DFT results

1. monoclinic SnGeCSi$_{9}$ (space group Cm, #8): GGA-PBEsol mean density of states in a window of roughly ±0.4 eV centred on E$_{F}$ 0.130 states/eV per atom
2. orthorhombic HfZrSi$_{4}$ (space group F222, #22): r²SCAN mean density of states in a window of roughly ±0.4 eV centred on E$_{F}$ 0.302 states/eV per atom
3. TaNbP2 (space group Imm2), neutral Ta vacancy, 36-atom cell, from the pure elements: MACE-MPA-0 (machine-learned potential) ΔE$_{f}$ 2.8 eV
4. tetragonal TiNbC$_{2}$ (space group P4/mmm, #123): rVV10 mean density of states in a window of roughly ±0.4 eV centred on E$_{F}$ 0.311 states/eV per atom